Compound	Space group	Method	Result
Ca₂SiB₂O₇	P4̄2₁m	r2SCAN	principal component of the electric field gradient at the calcium site 2.37 ×10²¹ V/m²; Ca-site field-gradient asymmetry parameter 0.71; size of the Ca NMR quadrupolar coupling C_Q 2.34 MHz; position of the highest-frequency peak in the calcium NQR spectrum 0.475 MHz; principal component of the electric field gradient at the silicon site 2.62 ×10²¹ V/m²; Si-site field-gradient asymmetry parameter 0.00
Zr2V2Rh	I4/mmm	r2SCAN	principal component of the electric field gradient at the zirconium site 2.15 ×10²¹ V/m²; Zr-site field-gradient asymmetry parameter 0.02; size of the Zr NMR quadrupolar coupling C_Q 9.16 MHz; position of the highest-frequency peak in the zirconium NQR spectrum 2.75 MHz; principal component of the electric field gradient at the vanadium site 2.25 ×10²¹ V/m²; V-site field-gradient asymmetry parameter 0.35
Sc₄Ru₃Au	P4/mmm	r2SCAN	principal component of the electric field gradient at the scandium site 0.76 ×10²¹ V/m²; Sc-site field-gradient asymmetry parameter 0.86; size of the Sc NMR quadrupolar coupling C_Q 4.04 MHz; position of the highest-frequency peak in the scandium NQR spectrum 0.797 MHz
Ta₅Pd₂	I4/mmm	r2SCAN	principal component of the electric field gradient at the palladium site -8.72 ×10²¹ V/m²; Pd-site field-gradient asymmetry parameter 0.00; size of the Pd NMR quadrupolar coupling C_Q 139 MHz; position of the highest-frequency peak in the palladium NQR spectrum 41.7 MHz
ScTiRh₆	P4/mmm	r2SCAN	principal component of the electric field gradient at the scandium site 0.18 ×10²¹ V/m²; Sc-site field-gradient asymmetry parameter 0.00; size of the Sc NMR quadrupolar coupling C_Q 0.949 MHz; position of the highest-frequency peak in the scandium NQR spectrum 0.203 MHz; principal component of the electric field gradient at the titanium site -0.08 ×10²¹ V/m²; Ti-site field-gradient asymmetry parameter 0.00
HfNb₃	Immm	r2SCAN	principal component of the electric field gradient at the hafnium site -3.52 ×10²¹ V/m²; Hf-site field-gradient asymmetry parameter 0.11; size of the Hf NMR quadrupolar coupling C_Q 287 MHz; position of the highest-frequency peak in the hafnium NQR spectrum 61.3 MHz
Sc₄Co₄Ga	C2/m	r2SCAN	principal component of the electric field gradient at the gallium site 11.3 ×10²¹ V/m²; Ga-site field-gradient asymmetry parameter 0.77; size of the Ga NMR quadrupolar coupling C_Q 46.5 MHz; position of the highest-frequency peak in the gallium NQR spectrum 25.5 MHz
TiTa14W	Cmmm	r2SCAN	principal component of the electric field gradient at the titanium site -0.44 ×10²¹ V/m²; Ti-site field-gradient asymmetry parameter 0.05; size of the Ti NMR quadrupolar coupling C_Q 2.61 MHz; position of the highest-frequency peak in the titanium NQR spectrum 0.558 MHz
Au₃Zn₂Al₂	C2/m	r2SCAN	principal component of the electric field gradient at the zinc site 3.79 ×10²¹ V/m²; Zn-site field-gradient asymmetry parameter 0.62; size of the Zn NMR quadrupolar coupling C_Q 11.2 MHz; position of the highest-frequency peak in the zinc NQR spectrum 3.15 MHz; principal component of the electric field gradient at the aluminum site -1.20 ×10²¹ V/m²; Al-site field-gradient asymmetry parameter 0.52
Ca₃Mg₂Pd₃	P6₃/mcm	r2SCAN	principal component of the electric field gradient at the calcium site -1.07 ×10²¹ V/m²; Ca-site field-gradient asymmetry parameter 0.42; size of the Ca NMR quadrupolar coupling C_Q 1.05 MHz; position of the highest-frequency peak in the calcium NQR spectrum 0.222 MHz; principal component of the electric field gradient at the magnesium site -0.09 ×10²¹ V/m²; Mg-site field-gradient asymmetry parameter 0.00
Mo3PtGaN	P213	r2SCAN	principal component of the electric field gradient at the molybdenum site 7.28 ×10²¹ V/m²; Mo-site field-gradient asymmetry parameter 0.57; size of the Mo NMR quadrupolar coupling C_Q 3.88 MHz; position of the highest-frequency peak in the molybdenum NQR spectrum 1.10 MHz; principal component of the electric field gradient at the gallium site -1.22 ×10²¹ V/m²; Ga-site field-gradient asymmetry parameter 0.00
Ra₂MnNpO₆	Fm3̄m	r²SCAN+U	principal component of the electric field gradient at the radium site 0.00 ×10²¹ V/m²; principal component of the electric field gradient at the manganese site 0.00 ×10²¹ V/m²; principal component of the electric field gradient at the neptunium site 0.00 ×10²¹ V/m²; principal component of the electric field gradient at the oxygen site 3.74 ×10²¹ V/m²; O-site field-gradient asymmetry parameter 0.00; size of the O NMR quadrupolar coupling C_Q 2.32 MHz
cubic K₂NaYF₆	-	r2SCAN	principal component of the electric field gradient at the potassium site 0.00 ×10²¹ V/m²; principal component of the electric field gradient at the sodium site 0.00 ×10²¹ V/m²; principal component of the electric field gradient at the yttrium site 0.00 ×10²¹ V/m²; principal component of the electric field gradient at the fluorine site -0.40 ×10²¹ V/m²; F-site field-gradient asymmetry parameter 0.00
Li₃CuO₂	Ibam	r2SCAN	principal component of the electric field gradient at the copper site -9.72 ×10²¹ V/m²; Cu-site field-gradient asymmetry parameter 0.78; size of the Cu NMR quadrupolar coupling C_Q 51.7 MHz; position of the highest-frequency peak in the copper NQR spectrum 28.4 MHz; principal component of the electric field gradient at the oxygen site 4.86 ×10²¹ V/m²; O-site field-gradient asymmetry parameter 0.15
AgBr2	C2/m	r²SCAN+rVV10	principal component of the electric field gradient at the silver site -1.81 ×10²¹ V/m²; Ag-site field-gradient asymmetry parameter 0.31; principal component of the electric field gradient at the bromine site -31.0 ×10²¹ V/m²; Br-site field-gradient asymmetry parameter 0.03; size of the Br NMR quadrupolar coupling C_Q 232 MHz; position of the highest-frequency peak in the bromine NQR spectrum 116 MHz
Li2Mg3NpS6	C2/m	r2SCAN	principal component of the electric field gradient at the lithium site 0.008 ×10²¹ V/m²; Li-site field-gradient asymmetry parameter 0.41; size of the Li NMR quadrupolar coupling C_Q 0.0073 MHz; position of the highest-frequency peak in the lithium NQR spectrum 0.0038 MHz
NbPdPt	Pmmm	r2SCAN	principal component of the electric field gradient at the palladium site 4.40 ×10²¹ V/m²; Pd-site field-gradient asymmetry parameter 0.34; size of the Pd NMR quadrupolar coupling C_Q 70.2 MHz; position of the highest-frequency peak in the palladium NQR spectrum 20.6 MHz
BaRhZn₂	R3̄m	r2SCAN	principal component of the electric field gradient at the zinc site 7.96 ×10²¹ V/m²; Zn-site field-gradient asymmetry parameter 0.00; size of the Zn NMR quadrupolar coupling C_Q 23.5 MHz; position of the highest-frequency peak in the zinc NQR spectrum 7.04 MHz
V₂FeCo	P4/mmm	r2SCAN	principal component of the electric field gradient at the cobalt site -0.52 ×10²¹ V/m²; Co-site field-gradient asymmetry parameter 0.00; size of the Co NMR quadrupolar coupling C_Q 5.30 MHz; position of the highest-frequency peak in the cobalt NQR spectrum 1.14 MHz
MgNi₃Ge₂	P6₃/mmc	r2SCAN	principal component of the electric field gradient at the magnesium site -0.22 ×10²¹ V/m²; Mg-site field-gradient asymmetry parameter 0.00; size of the Mg NMR quadrupolar coupling C_Q 1.05 MHz; position of the highest-frequency peak in the magnesium NQR spectrum 0.316 MHz; principal component of the electric field gradient at the germanium site 9.55 ×10²¹ V/m²; Ge-site field-gradient asymmetry parameter 0.00
AcCoH₆	R3̄m	r2SCAN	principal component of the electric field gradient at the hydrogen site 1.07 ×10²¹ V/m²; H-site field-gradient asymmetry parameter 0.34; size of the H NMR quadrupolar coupling C_Q 0.074 MHz; position of the highest-frequency peak in the hydrogen NQR spectrum 0.062 MHz
GeTa₂Te₄	P2₁/c	r²SCAN+rVV10	principal component of the electric field gradient at the germanium site -21.3 ×10²¹ V/m²; Ge-site field-gradient asymmetry parameter 0.63; size of the Ge NMR quadrupolar coupling C_Q 101 MHz; position of the highest-frequency peak in the germanium NQR spectrum 16.2 MHz
BaCu₂S₂	Fddd	r2SCAN	principal component of the electric field gradient at the barium site 5.38 ×10²¹ V/m²; Ba-site field-gradient asymmetry parameter 0.45; size of the Ba NMR quadrupolar coupling C_Q 30.7 MHz; position of the highest-frequency peak in the barium NQR spectrum 15.9 MHz; principal component of the electric field gradient at the copper site 2.54 ×10²¹ V/m²; Cu-site field-gradient asymmetry parameter 0.13
Bi₂PaMoO₈	Cmmm	r2SCAN	principal component of the electric field gradient at the bismuth site -19.9 ×10²¹ V/m²; Bi-site field-gradient asymmetry parameter 0.13; size of the Bi NMR quadrupolar coupling C_Q 203 MHz; position of the highest-frequency peak in the bismuth NQR spectrum 33.7 MHz; principal component of the electric field gradient at the molybdenum site -20.6 ×10²¹ V/m²; Mo-site field-gradient asymmetry parameter 0.23
Ni₄In₂N	I4/mmm	r2SCAN	principal component of the electric field gradient at the indium site -1.80 ×10²¹ V/m²; In-site field-gradient asymmetry parameter 0.00; size of the In NMR quadrupolar coupling C_Q 33.6 MHz; position of the highest-frequency peak in the indium NQR spectrum 5.59 MHz; principal component of the electric field gradient at the nitrogen site 1.03 ×10²¹ V/m²; N-site field-gradient asymmetry parameter 0.00
CrPd₉Sb₂	P4/mmm	r2SCAN	principal component of the electric field gradient at the chromium site -1.65 ×10²¹ V/m²; Cr-site field-gradient asymmetry parameter 0.00; size of the Cr NMR quadrupolar coupling C_Q 5.97 MHz; position of the highest-frequency peak in the chromium NQR spectrum 2.98 MHz; principal component of the electric field gradient at the antimony site -0.90 ×10²¹ V/m²; Sb-site field-gradient asymmetry parameter 0.00
BiRuO4	C2/c	r2SCAN	principal component of the electric field gradient at the bismuth site -45.6 ×10²¹ V/m²; Bi-site field-gradient asymmetry parameter 0.33; size of the Bi NMR quadrupolar coupling C_Q 465 MHz; position of the highest-frequency peak in the bismuth NQR spectrum 76.8 MHz; principal component of the electric field gradient at the ruthenium site -3.16 ×10²¹ V/m²; Ru-site field-gradient asymmetry parameter 0.22
Ag₃Zn₄Al₂	C2/m	r2SCAN	principal component of the electric field gradient at the aluminum site -0.90 ×10²¹ V/m²; Al-site field-gradient asymmetry parameter 0.96; size of the Al NMR quadrupolar coupling C_Q 3.18 MHz; position of the highest-frequency peak in the aluminum NQR spectrum 0.845 MHz
RbPdRu₂O₈	C2/m	r2SCAN	principal component of the electric field gradient at the rubidium site -7.19 ×10²¹ V/m²; Rb-site field-gradient asymmetry parameter 0.26; size of the Rb NMR quadrupolar coupling C_Q 23.2 MHz; position of the highest-frequency peak in the rubidium NQR spectrum 11.7 MHz; principal component of the electric field gradient at the ruthenium site 5.47 ×10²¹ V/m²; Ru-site field-gradient asymmetry parameter 0.51
La₂Cu₃InGe₄	P4̄m2	r2SCAN	principal component of the electric field gradient at the lanthanum site 5.09 ×10²¹ V/m²; La-site field-gradient asymmetry parameter 0.52; size of the La NMR quadrupolar coupling C_Q 25.3 MHz; position of the highest-frequency peak in the lanthanum NQR spectrum 5.28 MHz; principal component of the electric field gradient at the indium site -5.99 ×10²¹ V/m²; In-site field-gradient asymmetry parameter 0.00
BaPtGa₃	I4mm	r2SCAN	principal component of the electric field gradient at the barium site 6.62 ×10²¹ V/m²; Ba-site field-gradient asymmetry parameter 0.00; size of the Ba NMR quadrupolar coupling C_Q 37.8 MHz; position of the highest-frequency peak in the barium NQR spectrum 18.9 MHz
BaMnAsF	P4/nmm	r2SCAN	principal component of the electric field gradient at the fluorine site 0.83 ×10²¹ V/m²; F-site field-gradient asymmetry parameter 0.00